monoclinic DyK2Te4Tm in P2/m, monoclinic
functional: r²SCAN+rVV10
me*: 0.50 m0

orthorhombic Ba2STe in Pmmn, orthorhombic
functional: r²SCAN+rVV10 shifted to the HSE06 gap
theoretical energy difference ΔE (absorption onset minus band gap): 0.32 eV
photon energy at which the direct absorption coefficient reaches 10 μm⁻¹: 3.02 eV
direct absorption coefficient at 589 nm: 0.00 per μm
ideal PCE at 0.5 μm absorber thickness (direct transitions only): 8.6 %

tetragonal MnTe2Zn in P-4m2, tetragonal
functional: r²SCAN+rVV10
Pugh ratio (K/G): 2.73
longitudinal acoustic velocity: 3.62 km/s
transverse sound velocity: 1.79 km/s
Debye velocity: 2.01 km/s
ΘD: 194 K
κph,min: 0.42 W/m·K

La2Cu2Zn3 in C2/m
functional: r2SCAN
absorptive part of the interband relative permittivity at 0.5 eV: 82
absorptive part of the interband relative permittivity at 0.75 eV: 62
absorptive part of the interband relative permittivity at 1 eV: 55
absorptive part of the interband relative permittivity at 1.25 eV: 40
absorptive part of the interband relative permittivity at 1.5 eV: 29
absorptive part of the interband relative permittivity at 2 eV: 21

rhombohedral F15Ga3In14O8Pt2 in R-3, rhombohedral
functional: r2SCAN
fluorine 2p occupation number per atom: 5.5
DOS-weighted average of E − E_VBM over occupied F 2p states: -4.57 eV

monoclinic Br4INSc4 in C2/m, monoclinic
functional: r²SCAN+rVV10
Fermi-level DOS including spin-orbit effects: 0.10 per eV per atom

triclinic N2OZr2 in P1, triclinic
functional: r²SCAN shifted to the HSE06 gap
589 nm refractive index for polarization 43° off the c-axis: 2.67
n (λ = 589 nm, E at 36° to b): 2.70
refractive index n at 46° from [100] (λ = 589 nm): 2.72

orthorhombic PdPtSc in Cmcm, orthorhombic
functional: r2SCAN
size of the Pd NMR quadrupolar coupling CQ: 113 MHz
position of the highest-frequency peak in the palladium NQR spectrum: 32.3 MHz

monoclinic AcGaS3 in C2/m, monoclinic
functional: r²SCAN+rVV10
Ga–S nearest-neighbor distance: 2.23 Å
Ac–S nearest-neighbor distance: 3.06 Å

tetragonal Mg4Pt4Sc5 in I4/m, tetragonal
functional: r2SCAN
PDOS(EF) of scandium 3d orbitals per eV per atom of Sc: 1.20
PDOS(EF) of platinum 5d orbitals per eV per atom of Pt: 0.14

Ta2NbGe6 in C222
functional: r2SCAN
electronic density of states at the Fermi level N(EF): 0.42 per eV per atom

monoclinic GaGeKS4 in P21, monoclinic
functional: r²SCAN+rVV10
cell volume per atom: 25.8 Å^3/atom

triclinic AgCo2F6 in P-1, triclinic
functional: r²SCAN+U
hole effective mass along a direction 2° from [1−10]: 3.5 m0
hole effective mass along a direction 9° from [110]: 8.6 m0
mh at 7° to the (001) plane normal: 46 m0

rhombohedral CInNb2 in R3m, rhombohedral
functional: r2SCAN
Re(ε) at 633 nm: 6.2
imaginary part of the dielectric constant at a wavelength of 633 nm: 18

orthorhombic Au2CuHf2ScZn3 in Amm2, orthorhombic
functional: r2SCAN
CIELAB lightness L*: 80
CIELAB a*: 1
CIELAB b* (+ yellow, − blue): 5
chroma (C*ab): 5

tetragonal As2BaCuLi in I-4m2, tetragonal
functional: r2SCAN
arsenic 4p occupation number per atom: 4.3
occupied As 4p band centre relative to EF: -3.14 eV

CaPdAsO6 in P312
functional: r2SCAN
palladium 4d occupation number per atom: 7.7
occupied Pd 4d band centre relative to EF: -4.11 eV
arsenic 4s occupation number per atom: 0.6
occupied As 4s band centre relative to EF: -9.14 eV
arsenic 4p occupation number per atom: 1.1
occupied As 4p band centre relative to EF: -5.43 eV

orthorhombic AgCa2In in Pmma, orthorhombic
functional: r2SCAN
bulk modulus B: 39 GPa

orthorhombic GeNi2Rh2Si in Pmc21, orthorhombic
functional: r2SCAN
PDOS(EF) of nickel 3d orbitals per eV per atom of Ni: 0.73
PDOS(EF) of rhodium 4d orbitals per eV per atom of Rh: 0.81
PDOS(EF) of germanium 4s orbitals per eV per atom of Ge: 0.037
PDOS(EF) of germanium 4p orbitals per eV per atom of Ge: 0.29
PDOS(EF) of silicon 3p orbitals per eV per atom of Si: 0.26

monoclinic CaO4 in P2/m, monoclinic
functional: r²SCAN+rVV10 shifted to the HSE06 gap
theoretical energy difference ΔE (absorption onset minus band gap): 0.02 eV
photon energy at which the direct absorption coefficient reaches 10 μm⁻¹: 2.57 eV
direct absorption coefficient at 589 nm: 0.00 per μm
ideal PCE at 0.5 μm absorber thickness (direct transitions only): 14.9 %

rhombohedral C2NbSc in R-3m, rhombohedral
functional: r2SCAN
ΔHf: -0.75 eV atom⁻¹

BaCeN2 in P63/mmc
functional: r2SCAN
electron density-of-states effective mass: 1.5 m0
electron effective density of states (Nc) at 300 K: 4.4e+19 per cm³
energy difference between the first and second conduction bands: 0.29 eV
hole eff. mass: 0.96 m0
hole DOS effective mass: 1.5 m0
Nv at 300 K: 4.4e+19 per cm³

Ta4Nb4V in I4/mmm
functional: r2SCAN
average Bader volume per Ta atom: 19.0 Å3
average Bader volume per Nb atom: 17.4 Å3
average Bader volume per V atom: 13.4 Å3

tetragonal Co4Ni4Pt in I4/mmm, tetragonal
functional: r2SCAN
cell volume per atom: 11.2 Å^3/atom

AmSn3I8 in P3m1
functional: r²SCAN+rVV10
electron density-of-states effective mass: 0.44 m0
electron effective density of states (Nc) at 300 K: 7.4e+18 per cm³
gap to the next-higher conduction band in the same spin channel: 0.04 eV
energy separation to the opposite-spin conduction band minimum: 0.00 eV
hole eff. mass: 2.9 m0
hole DOS effective mass: 1.9 m0

tetragonal F8K2Np in I4/mmm, tetragonal
functional: r2SCAN
magnetic moment per atom: 0.09 μB/atom

trigonal BaIrO6Ti in P312, trigonal, 193Ir Mössbauer spectrum
functional: r2SCAN
isomer shift (IS) at the Ir site relative to Ir metal: 0.84 mm/s

tetragonal AgBaSb2Zn in I-4m2, tetragonal
functional: r²SCAN+rVV10
Fermi-level DOS including spin-orbit effects: 0.33 per eV per atom

orthorhombic As4HfY3 in Cmmm, orthorhombic
functional: r2SCAN
absorptive part of the interband relative permittivity at 3 eV: 11
absorptive part of the interband relative permittivity at 5 eV: 10

monoclinic CuO6SrTe2 in C2/c, monoclinic
functional: HSE06
theoretical smallest valence-to-conduction band separation at the same k-point: 3.79 eV
bandgap calculated with spin–orbit coupling (SOC): 3.78 eV

monoclinic Ge4Ni3Rh in Pm, monoclinic
functional: r2SCAN
Ni–Ge nearest-neighbor distance: 2.32 Å
Rh–Ge nearest-neighbor distance: 2.39 Å

orthorhombic AlHf6Zr in Amm2, orthorhombic
functional: r2SCAN
intraband plasma frequency: 3.02 eV
√⟨v_F²⟩: 2.96 ×10⁵ m/s
λ × ρ0: 17.2 ×10⁻¹⁶ Ω m²
minimum plasma energy ħω_p: 2.46 eV
highest plasma frequency ωp in any direction: 3.32 eV
resistivity × MFP along the best axis: 14.5 ×10⁻¹⁶ Ω m²